Simulation summary

(2H)_O in low-density a-InGaZnO$_{4}$ (density 5.53 g/cm³), mean over sites by DD-PBE0 (remark: a learned potential made the glass; not checked against measurements) => min. hopping barrier (single hop), H moving among metals, charge state 0 0.86 eV, minimum single-hop activation energy for 2 M–H → H$_{2}$ (q = 0) 1.57 eV, metal-to-oxygen transfer barrier for one of two metal-bound H (lowest single hop, giving M–H and OH, charge state 0) 1.73 eV